Computed values

At the r²SCAN level, Ag2ScBO4 in I-4 (shear strain of +2.4% between the [100] and [001] directions) (remark: without LO-TO splitting) shows a highest-frequency Γ mode without LO–TO splitting of 860 cm⁻¹.